Simulation summary

At the revTPSS level, orthorhombic PdNiGeSi (space group Pmn2₁, No. 31) (remark: doubtful: it includes the strain energy of another functional's geometry) shows a formation enthalpy of -0.47 eV per atom.
At the PBE level, Si-site In (In_Si) in CaF2-type nickel disilicide (1/16 substitution) shows an electronic DOS in a window of about ±0.4 eV centered on the Fermi energy of 0.289 states/eV per atom.
According to PBE, monoclinic Fe₂Ni₃Al₅(010) (space group C2/m, No. 12) (4.0 Å thick layer) (remark: doubtful) has a WF of 4.78 eV.
According to revPBE, a neutral Nb vacancy (V_Nb) in a sheet of niobium(IV) sulfide (NbS₂) (Nb-rich limit, 36-atom supercell) (remark: doubtful: it includes the strain energy of another functional's geometry) has a formation enthalpy of 5.87 eV.